Calculated properties

amorphous SiO2 slab with 4.1 Si-bound CH3 groups per nm² of surface, etch step (*O)3Si(CH3) + HF(g) → (*O)2SiF(CH3) + *OH (HF breaking the Si-O back bond), at the Si that starts bonded to O at 1.62, O at 1.64, O at 1.67 and C at 1.85 Å, whose 1.62 Å bond breaks, 1.45 nm² cell by rev-vdW-DF2//r2SCAN+rVV10 (remark: not checked against measurements; one patch of a glass that a learned potential made; one site of one small amorphous model) → energy change on adsorption of the intact reactant (negative if bound) -0.40 eV, reaction energy E_rxn of product formation at the best site located, referenced to infinitely separated reactants -2.04 eV
otherwise Br-covered Si(001)-2×1, reaction Si2H6(g) → SiH3* + SiH3* (dissociative adsorption) at the two atoms of one dimer (bare Si and bare Si), 2.36 nm² cell by HSE06-D3(BJ)//r2SCAN+rVV10 (remark: not checked against measurements) → energy of adsorption before reaction, with negative values for bound states -0.80 eV, overall reaction energy, from the separated reactants to the product -2.76 eV